Computed values

At the HSE06 on r2SCAN geometries level, 3C-SiC (F-43m) containing 3.0×10²¹ cm⁻³ of substitutional In_C (6.25% of the C sublattice) (neutral dopants in a periodic supercell, undoped r2SCAN lattice parameters, without SOC) (remark: not checked against measurements; the valence band edge is ill-defined) shows an energy shift upon doping of the lowest component of the split valence band maximum of -0.568 eV, a spectral weight carried by the lowest component of the split valence band maximum of 68 %, an energy of the second-lowest VBM-derived level in the doped crystal relative to the undoped VBM of 2.147 eV and a second-lowest-sublevel spectral weight of the split valence band edge Ev of 23 %. According to TASK on r2SCAN geometries, In2O3 (Ia-3) with Cl on 4.17% of the O sites (1.9×10²¹ cm⁻³) (periodic array of neutral dopants, at the undoped r2SCAN lattice, no spin-orbit coupling) (remark: not checked against measurements) has an energy shift upon doping of the lowest component of the split valence band maximum of -0.102 eV, a spectral weight carried by the lowest component of the split valence band maximum of 17 %, an energy of the second-lowest VBM-derived level in the doped crystal relative to the undoped VBM of -0.042 eV and a second-lowest-sublevel spectral weight of the split valence band edge Ev of 74 %. At the LAK on r2SCAN geometries level, 3C-SiC (F-43m) with Bi on 0.926% of the C sites (4.5×10²⁰ cm⁻³) (periodic array of neutral dopants, at the undoped r2SCAN lattice, no spin-orbit coupling) (remark: not checked against measurements; the valence band edge is ill-defined) shows an energy shift upon doping of the lowest component of the split valence band maximum of -0.111 eV, a spectral weight carried by the lowest component of the split valence band maximum of 68 %, an energy of the second-lowest VBM-derived level in the doped crystal relative to the undoped VBM of 0.345 eV and a second-lowest-sublevel spectral weight of the split valence band edge Ev of 28 %. At the TASK on r2SCAN geometries level, InP (F-43m) with a substitutional bismuth concentration of 1.2×10²¹ cm⁻³ (6.25% of the phosphorus sublattice) (periodic dopant array, charge state q = 0, cell fixed to the undoped r2SCAN+rVV10 lattice, no SOC) (remark: not checked against measurements) shows an energy shift upon doping of the lowest component of the split valence band maximum of -0.695 eV, a spectral weight carried by the lowest component of the split valence band maximum of 13 %, an energy of the second-lowest VBM-derived level in the doped crystal relative to the undoped VBM of 0.219 eV and a second-lowest-sublevel spectral weight of the split valence band edge Ev of 85 %. At the TASK on r2SCAN geometries level, crystalline silicon (Fd-3m) doped to 1.5×10²¹ cm⁻³ with substitutional indium (3.12 atomic percent) (neutral dopants in a periodic supercell, undoped r2SCAN lattice parameters, without SOC) (remark: not checked against measurements) shows an energy shift upon doping of the lowest component of the split valence band maximum of -0.947 eV, a spectral weight carried by the lowest component of the split valence band maximum of 14 %, an energy of the second-lowest VBM-derived level in the doped crystal relative to the undoped VBM of 0.328 eV and a second-lowest-sublevel spectral weight of the split valence band edge Ev of 83 %. At the HSE06 on r2SCAN geometries level, ZnO (P63mc) with Zr on 6.25% of the Zn sites (2.6×10²¹ cm⁻³) (periodic array of neutral dopants, at the undoped r2SCAN lattice, no spin-orbit coupling) (remark: not checked against measurements) shows an energy shift upon doping of the lowest component of the split valence band maximum of -0.635 eV, a spectral weight carried by the lowest component of the split valence band maximum of 9 %, an energy of the second-lowest VBM-derived level in the doped crystal relative to the undoped VBM of 0.007 eV and a second-lowest-sublevel spectral weight of the split valence band edge Ev of 68 %. According to r2SCAN, 3C-SiC (F-43m) containing 1.8×10²¹ cm⁻³ of substitutional Sn_Si (3.7% of the Si sublattice) (neutral dopants in a periodic supercell, undoped r2SCAN lattice parameters, without SOC) (remark: not checked against measurements) has an energy shift upon doping of the lowest component of the split valence band maximum of -0.526 eV, a spectral weight carried by the lowest component of the split valence band maximum of 9 %, an energy of the second-lowest VBM-derived level in the doped crystal relative to the undoped VBM of 0.059 eV and a second-lowest-sublevel spectral weight of the split valence band edge Ev of 88 %. At the LAK on r2SCAN geometries level, heavily doped InGaZnO₄ (R3m) in which 3.1×10²¹ selenium atoms per cm³ replace 6.25% of the oxygen atoms (crystal with Ga and Zn in separate layers, periodic array of neutral dopants, site beside 1 Ga and 3 Zn, at the undoped r2SCAN lattice, site symmetry 3m, no spin-orbit coupling) (remark: not checked against measurements; another form is close in energy, and other methods may prefer it; the valence band edge is ill-defined) shows an energy shift upon doping of the lowest component of the split valence band maximum of -1.262 eV, a spectral weight carried by the lowest component of the split valence band maximum of 7 %, an energy of the second-lowest VBM-derived level in the doped crystal relative to the undoped VBM of -0.504 eV, a second-lowest-sublevel spectral weight of the split valence band edge Ev of 21 %, a shift on doping of the third-lowest level into which the valence band edge splits of 0.636 eV and a spectral weight of the third-lowest level into which the valence band edge splits of 46 %. According to r2SCAN, InP (F-43m) at a substitutional Ge doping level of 6.1×10²⁰ cm⁻³ (P-site dopant fraction x = 3.12%) (periodic dopant array, charge state q = 0, cell fixed to the undoped r2SCAN+rVV10 lattice, no SOC) (remark: not checked against measurements) has an energy shift upon doping of the lowest component of the split valence band maximum of -0.477 eV, a spectral weight carried by the lowest component of the split valence band maximum of 15 %, an energy of the second-lowest VBM-derived level in the doped crystal relative to the undoped VBM of 0.172 eV and a second-lowest-sublevel spectral weight of the split valence band edge Ev of 84 %. According to LAK on r2SCAN+rVV10 geometries, the 2H polytype of WSe₂ (P63/mmc) with arsenic replacing 6.25% of the selenium (2.0×10²¹ dopant atoms per cm³) (ordered uncharged dopants in a bulk layered crystal, r2SCAN+rVV10-optimized lattice of the undoped material, spin-orbit effects ignored) (remark: not checked against measurements) has an energy of the lowest minority-spin VBM-derived level relative to the undoped VBM of -0.740 eV, a share of the valence-band-edge spectral weight in its lowest-energy split component (minority spin) of 11 %, a doping-induced shift of the second-lowest level of the split valence band edge (minority spin) of 0.252 eV and a 2nd-lowest Ev sublevel spectral weight (minority spin) of 88 %. At the TASK on r2SCAN geometries level, heavily doped InGaZnO₄ (R3m) in which 3.1×10²¹ zirconium atoms per cm³ replace 25% of the zinc atoms (layered Ga/Zn ordering, periodically repeated neutral impurities, r2SCAN lattice of the pure host crystal, spin-orbit coupling not included) (remark: not checked against measurements; the valence band edge is ill-defined) shows an energy shift upon doping of the lowest component of the split valence band maximum of -2.497 eV, a spectral weight carried by the lowest component of the split valence band maximum of 8 %, an energy of the second-lowest VBM-derived level in the doped crystal relative to the undoped VBM of -1.250 eV, a second-lowest-sublevel spectral weight of the split valence band edge Ev of 15 %, a shift on doping of the third-lowest level into which the valence band edge splits of -1.175 eV and a spectral weight of the third-lowest level into which the valence band edge splits of 11 %. At the LAK on r2SCAN geometries level, 3C-SiC (F-43m) containing 3.0×10²¹ cm⁻³ of substitutional In_Si (6.25% of the Si sublattice) (neutral dopants in a periodic supercell, undoped r2SCAN lattice parameters, without SOC) (remark: not checked against measurements; its carriers are neither clearly free nor bound; the valence band edge is ill-defined) shows an energy shift upon doping of the lowest component of the split valence band maximum of -0.611 eV, a spectral weight carried by the lowest component of the split valence band maximum of 27 %, an energy of the second-lowest VBM-derived level in the doped crystal relative to the undoped VBM of 0.298 eV and a second-lowest-sublevel spectral weight of the split valence band edge Ev of 66 %.